When a neutral In-on-Ni antisite in Ni3AuIn2 (P-6m2) (36-atom cell) is calculated with DFT (r2SCAN), the mean outward shift of the defect site's first shell of neighbours is 0.117 Å and the largest shift of a host atom is 0.268 Å.

We ran DFT (r2SCAN) on ZrSnSe4 (I-4) and found that its calculated widest gap near the Fermi level is 1.238 eV and its calculated gap between filled and empty levels is 1.238 eV.